Computed values

Ca2Y2In3 [R-3m]; r2SCAN; (ρλ)_max (worst transport axis): 31.4 ×10⁻¹⁶ Ω m²
Sc-Ir-In compound Sc4IrIn3 [#123]; r2SCAN; ε″ (interband, 0.5 eV): 56; ε″ (interband, 0.75 eV): 30; ε″ (interband, 1 eV): 28; ε″ (interband, 1.25 eV): 22; ε″ (interband, 1.5 eV): 19; ε″ (interband, 2 eV): 17
C4H10Cl3N2O2U [#2]; r²SCAN+rVV10; K/G: 1.91; longitudinal acoustic velocity: 3.08 km s⁻¹; vt: 1.71 km s⁻¹; Debye sound velocity vD: 1.91 km s⁻¹; Debye temperature θD: 244 K; κ_min: 0.67 W/m-K
Ta2CoRh [P4/mmm]; r2SCAN; shortest Ta–Co distance: 2.66 Å; shortest Ta–Rh distance: 2.78 Å